r²SCAN+rVV10 predicts that the reaction Ru(EtCp)(dmpd) → C14H19Ru* + H* (by C-H scission; Ru(EtCp)(dmpd) = (2,4-dimethylpentadienyl)(ethylcyclopentadienyl)ruthenium) at a full inhibitor layer of pyridine (bound by pyridine → pyridine*; 2.5 per nm²) on bare Ru(0001) surface (supercell area of 1.57 nm²) has a Bader charge of the reacting Ru atom at the transition state of 0.10 e, a Bader charge of the reacting C atom at the transition state of -0.25 e and a Bader charge of the reacting H atom at the transition state of -0.03 e.